CaLa2Te4 (I-42d) by r2SCAN+rVV10 → E_f -1.88 eV/atom